Computed values

A two-dimensional structure of InSb3Se2STe3 was studied in DFT (PBE), where its enthalpy of mixing from the two-dimensional end members InSb3Se3Te3 and InSb3S3Te3 of the same structure type equals 3.074 meV per atom.